* amorphous InGaZnO4 of low density (4.75 g/cm³), hydroxyl's O at interstitial H (charge -1; with two electrons trapped on metals): LAK ΔSCF on r2SCAN geometries (remark: a learned potential made the glass; some sites may ionize in a larger cell; some sites include a lasting rearrangement of the glass; most sites are probably less stable than at charge +1) 1-sigma scatter of the oxygen 1s core-electron binding energy shift (ΔCEBE) across 32 sites 0.52 eV